Within RPBE, off-center F_Cu in copper dialuminide in #140 (remark: not checked against measurements) is found to have a relative formation energy of F (most stable site = 0) under extreme Cu-rich conditions, at which a native defect forms at no energy cost of 1.37 eV, a relative formation energy of F (most stable site = 0) under extreme Al-rich conditions, at which a native defect forms at no energy cost of 0.62 eV and a relative formation energy of F (most stable site = 0) at chemical potentials midway between the two limits of 1.00 eV.